Simulation summary

Pb4CdTe5 (I4/mmm)
functional: DFT (PBEsol)
mean atomic volume: 32.2 Å³ per atom